[MS-PBEl] In₄SnO₈ [No. 12] (remark: doubtful: it includes the strain energy of another functional's geometry): heat of formation = -1.46 eV per atom
[PBEsol] YPt3Ge [P4mm]: heat of formation = -0.91 eV per atom
[LDA] TlBiSTe [No. 160]: heat of formation = -0.35 eV per atom
[r²SCAN] SrPtZn₂ [No. 160]: heat of formation = -0.62 eV per atom
[LDA] MgGeAs₂O₈ [No. 12] (remark: doubtful: it includes the strain energy of another functional's geometry): heat of formation = -1.83 eV per atom
[PBEsol] RuNi₃Al₄ [No. 123]: heat of formation = -0.67 eV per atom
[r²SCAN] beta-NaFeO2-type magnesium tin nitride (remark: doubtful: two programs disagree under PBEsol): heat of formation = -0.50 eV per atom
[mBEEF] Sn₃MoS₆Se₂ [No. 156] (remark: doubtful: it includes the strain energy of another functional's geometry): heat of formation = -0.34 eV per atom